DFT results

compound & symmetry & method & cobalt 3d occupation number per atom & Co 3d-band center vs. E$_{F}$ (occupied states) [eV] & ruthenium 4d occupation number per atom & Ru 4d-band center vs. E$_{F}$ (occupied states) [eV] & oxygen 2p occupation number per atom & O 2p-band center vs. E$_{F}$ (occupied states) [eV] \\
\hline
Co$_{2}$O$_{9}$RuSr$_{3}$ & P1, No. 1 & r2SCAN+U & 6.8 & -4.72 & 5.4 & -4.95 & 5.1 & -2.75 \\